DFT results

Task: estimate the MACE-MPA-0 (machine-learned potential) result for MgPb₃SnS₅ in #160.
Answer: bulk modulus 53 GPa

Task: estimate the MACE-MPA-0 (machine-learned potential) result for ScNiC₂ in #38.
Answer: bulk modulus 164 GPa